Calculated properties

| Compound | System | Theory | Remark | Result |
|---|---|---|---|---|
| α-cristobalite SiO2(101) with 4.9 single silanols per nm² | band of the Hf-O stretch of OH bonded to Hf (the 3rd highest in wavenumber of 3 such; 2 modes per cell) at the reacting site before the step Hf-O-H* + SiCl4 → Hf-O-SiCl3* + HCl (earlier: HfCl4 binds at O-H and loses Cl as HCl, then H2O replaces the grafted group's Cl with OH, releasing HCl (three times)), 1.6 nm² cell | r2SCAN+rVV10 | such values missed their lab check in r2SCAN+rVV10 | lower end of the band's harmonic frequency range 536 1/cm; max. harmonic freq. in the band 552 1/cm; harmonic wavenumber for polarization perpendicular to the surface 538 1/cm; band position (harmonic, electric vector parallel to the surface) 546 1/cm |
| otherwise H-covered Si(001)-2×1 | band of the bend of GeH bonded to Ge and two Si (2 modes per cell) at the reacting site after the step SiH4(g) → SiH3* + H* (at the two atoms of one dimer (bare Ge and bare Ge)), 2.4 nm² cell | r2SCAN+rVV10 | the product may have lower forms | lower end of the band's harmonic frequency range 557 1/cm; max. harmonic freq. in the band 575 1/cm |
| β-Si3N4(0001) with 6.0 NH2 and 6.0 NH per nm² | band of the rock of NH2 bonded to Si (2 modes per cell) at the reacting site before the step N-H* + SiMe2(NMe2)2 → N-SiMe(NMe2)2* + CH4, 1.5 nm² cell | r2SCAN+rVV10 | such values missed their lab check in r2SCAN+rVV10; less sure, as it couples to atoms that were held | lower end of the band's harmonic frequency range 876 1/cm; max. harmonic freq. in the band 897 1/cm; harmonic wavenumber for polarization perpendicular to the surface 893 1/cm; band position (harmonic, electric vector parallel to the surface) 882 1/cm |